adsorbate-free Y2O3(111) (bixbyite), reaction Y* + TaF5(g) → [1 Ta in Y's place, with 2 F adsorbed]* + YF3(g) at a top Y atom (originally bonded to 5 O), A = 1.94 nm² per surface cell / RPBE//r2SCAN+rVV10 (remark: not checked against measurements) / ΔE_conv -2.76 eV
pristine rutile SnO2(110), reaction Sn* + 2 In(CH3)3(g) → [2 In in Sn's place, with 2 CH3 adsorbed]* + Sn(CH3)4(g) at a top Sn atom (originally bonded to 5 O), A = 1.29 nm² per surface cell / r2SCAN+rVV10 (remark: not checked against measurements; a state may be metastable; sensitive to the slab's thickness) / ΔE_conv -4.40 eV
unmodified α-Fe2O3(01-12) surface, reaction Fe* + BCl3(g) → [1 B in Fe's place]* + FeCl3(g) at a top Fe atom (originally bonded to 5 O), A = 1.35 nm² per surface cell / HSE06-D3(BJ)//r2SCAN+rVV10 (remark: not checked against measurements) / ΔE_conv -0.37 eV
amorphous SiO2 (1.4 free OH per nm²), reaction Si* + 2 Al(CH3)3(g) → [2 Al in Si's place, with 2 CH3 adsorbed]* + Si(CH3)4(g) at a top Si atom (originally bonded to 4 O), A = 1.45 nm² per surface cell / ωB97M-V//r2SCAN+rVV10 (remark: not checked against measurements; a state may be metastable; another Si also takes a fifth neighbour, which the equation doesn't show; one patch of a glass that a learned potential made; the site is in a strained three-membered ring; the surface is metastable, as it has a lower form) / ΔE_conv -4.94 eV